Task: estimate the r2SCAN+U result for Rb2U3NbO12 (C2/m).
Answer: mean Rb Bader volume 31.8 Å^3, mean U Bader volume 14.7 Å^3, mean Nb Bader volume 8.9 Å^3 and mean O Bader volume 17.2 Å^3

Q: What does DFT (r2SCAN) give for MgNb4Se8 (C2/m)?
A: The mean Mg Bader volume is 6.2 Å^3, the mean Nb Bader volume is 13.9 Å^3 and the mean Se Bader volume is 28.6 Å^3.